amorphous InGaZnO_x (In/Ga/Zn molar ratio 4/1/1), 13 non-hydroxyl O atoms (those within 4 Å of the defect) at interstitial H (charge +1; as a hydroxyl; nearest metals In at 2.7 Å, In at 2.8 Å, In at 2.9 Å, In at 3.0 Å and In at 3.1 Å) / r2SCAN (remark: not checked against measurements; a learned potential made the glass; includes a lasting rearrangement of the glass; without the cell's charged background, about 0.2 eV higher per unit of positive charge) / mean initial-state O 1s core-level shift (CLS) in binding energy vs. the same atoms without the defect: -0.03 eV
beta-N$_4$Si$_3$ [P6$_3$/m], O$_{i}$-P$_{Si}$ associate, charge 0, spin 1/2, about Cs symmetry, nucleus: Si with 4 N at 1.73 to 1.74 Å, 3.35 Å from the atom with the most spin, mean of 2 alike / HSE06 (remark: the isotropic part lacks core polarization) / isotropic HFCC of ²⁹Si: 2.46 MHz / anisotropic HF interaction constant b for ²⁹Si (defined by A∥ = a + 2b): -0.60 MHz